Crystal & Symmetry & Case & Method & Remark & Nominal tensile strain at the stress maximum [%] \\
\hline
silicon dioxide & #92 & tetragonal α-cristobalite, [100] tension, other five stress components relaxed & r²SCAN & not checked against measurements & 37.1 \\